Computed values

CrTiMoN3 in P3m1, on the lattice of CrTiZrN3
functional: PBE
electronic density of states near the Fermi level (within about 0.2 eV): 0.488 states/eV per atom
spin polarization near the Fermi level: -10.71 %
maximum local spin moment: 2.619 Bohr magnetons

GdPd in Cmcm, #63, -1.5% uniaxial strain along [010]
functional: PBEsol
electronic density of states near the Fermi level (within about 0.2 eV): 0.745 states/eV per atom
⟨vF⟩: 4.341 10⁵ m/s
spin polarization near the Fermi level: -12.43 %
maximum local spin moment: 6.837 Bohr magnetons
strain energy per atom: 1.201 meV atom⁻¹
longitudinal stress in uniaxial tension (+) or compression (−): -1.153 GPa

Hf2Zr2WC5 in R-3m, -0.5% biaxial strain in the (0001) plane
functional: PBEsol
electronic density of states near the Fermi level (within about 0.2 eV): 0.224 states/eV per atom
strain energy per atom: 0.993 meV atom⁻¹
mean in-plane normal stress in the tension-positive convention: -2.738 GPa

δ-AuSn in P63/mmc, #194
functional: WC
electronic density of states near the Fermi level (within about 0.2 eV): 0.318 states/eV per atom
⟨vF⟩: 11.40 10⁵ m/s